(-111)-oriented monoclinic ZrO₂ after surface hydroxylation (4.5 × 10¹⁴ OH/cm² in bridging sites), surface Zr atom (bonded to 6 O; 1.3 Å below the adsorbate-free surface's top heavy atom) beside the adsorbed product of the step O-H* + (O)2Zr(C5H5)(NMe2)* → (O)3Zr(C5H5)* + HNMe2 (earlier: ZrCp(NMe2)3 binds at O-H and loses NMe2 as HNMe2, then the grafted group loses NMe2 as HNMe2 to another O-H), adsorbed at an areal density of 0.75/nm² by r2SCAN on r2SCAN+rVV10 geometries (remark: the product may have lower forms) -> Bader charge on Zr in the ground state 2.62 e, final-state partial charge on Zr from Bader analysis, including the charge of the core hole 2.66 e
clean Ge(100)-p(2×2) surface with asymmetric dimers, Zr atom (in C9H17N2Zr; bonded to 2 N and 5 C, and to Ge of the surface) of the adsorbed product of the step ZrCp(NMe2)3 → Zr(C5H5)(NMe2)2* + NMe2*, adsorbed at an areal density of 0.78/nm² by r2SCAN on r2SCAN+rVV10 geometries (remark: the product may have lower forms) -> Bader charge on Zr in the ground state 2.03 e